Calculated properties

formula & symmetry & method & result \\
\hline
intermetallic Pd2AgBi2 & No. 71 & r2SCAN & Vzz at the Bi nucleus -11.3 ×10²¹ V/m²; asymmetry parameter of the electric field gradient at Bi 0.78; Bi NQCC (absolute value) 115 MHz; highest Bi NQR frequency 18.2 MHz \\
C4H10N8O8 & No. 14 & HSE06 & computed band gap 4.8 eV \\
ordered TiSe0.5S1.5 & No. 6 & r2SCAN+rVV10 & C46 -2.0 GPa \\
copper manganese iron telluride (CuMnFeTe3) & No. 11 & r2SCAN+rVV10 & electronic DOS at the Fermi energy 0.34 per eV per atom \\
Sr6YCr(BO3)6 & R-3 & r2SCAN+U & volume magnetization μ0M 0.089 T \\
lanthanum gold germanide (LaAuGe3) & No. 63 & r2SCAN & La 5d partial density of states at the Fermi level per eV per La atom 0.40; La 4f partial density of states at the Fermi level per eV per La atom 0.13; Au 5d partial density of states at the Fermi level per eV per Au atom 0.11; Ge 4s partial density of states at the Fermi level per eV per Ge atom 0.069; Ge 4p partial density of states at the Fermi level per eV per Ge atom 0.29 \\
strontium palladium antimonide (Sr3Pd4Sb4) & No. 47 & r2SCAN+rVV10 & distance between the nearest palladium and antimony atoms 2.57 Å; distance between the nearest strontium and antimony atoms 3.39 Å; distance between the nearest strontium and palladium atoms 3.41 Å \\
yttrium zinc nitride (Y3ZnN) & No. 63 & r2SCAN & average Bader volume of Y 18.5 Å³; average Bader volume of Zn 34.7 Å³; average Bader volume of N 16.9 Å³ \\